| crystal | space group | theory | remark | result |
|---|---|---|---|---|
| CrMnAl | I4mm | DFT (r2SCAN) | elastically unstable | elastic tensor component C11 72.7 GPa |
| Ti2NbPt | Ama2 | DFT (r2SCAN) | - | elastic tensor component C11 338 GPa |
| La₂CoSn₂ | C2/m | DFT (r2SCAN) | - | elastic tensor component C46 1.3 GPa |
| ScCr2HfS6 | R3 | DFT (r2SCAN) | - | elastic tensor component C44 9.4 GPa; elastic tensor component C14 7.1 GPa |
| MnTi₃(PO₄)₆ | R3 | r2SCAN+U | - | elastic tensor component C15 -0.7 GPa |
| La₂RhPt₃Si₄ | P4̄m2 | DFT (r2SCAN) | - | elastic tensor component C11 243 GPa; elastic tensor component C12 83.3 GPa; elastic tensor component C13 123 GPa; elastic tensor component C33 223 GPa; elastic tensor component C44 87.2 GPa; elastic tensor component C66 35.0 GPa |
| MgIn5Te8 | C2 | r2SCAN+rVV10 | - | elastic tensor component C44 4.1 GPa; elastic tensor component C15 -0.3 GPa; elastic tensor component C35 0.2 GPa |
| Ba2IrPd3Sn4 | P-4m2 | DFT (r2SCAN) | - | elastic tensor component C44 15.6 GPa |